Computed values

| formula | case | method | remark | out-of-plane IR intensity per cell [km/mol] |
|---|---|---|---|---|
| α-quartz SiO2(0001) surface with 9.7 geminal silanols/nm² | band of the Si-O stretch of OH bonded to Si (2 modes per cell) at the reacting site before the step O-H* + HfCl4 → O-HfCl3* + HCl, 1.4 nm² cell | r2SCAN+rVV10 | not checked against measurements | 110 |